Calculated properties

| crystal | case | functional | remark | shortest adsorbate-to-substrate Si–Co bond distance [Å] | maximum I-Si bond length within the adsorbate [Å] | Si-H bond length of the adsorbed species [Å] |
|---|---|---|---|---|---|---|
| SiHI<sub>2</sub> on Co/Si-terminated CoSi(100) with 3.2 Me-amd nm⁻² preadsorbed | 1.56 nm² cell, Me-amd: N,N'-dimethylacetamidinate | rev-vdW-DF2 | the layer has a lower arrangement that the search missed | 2.20 | 2.70 | 1.50 |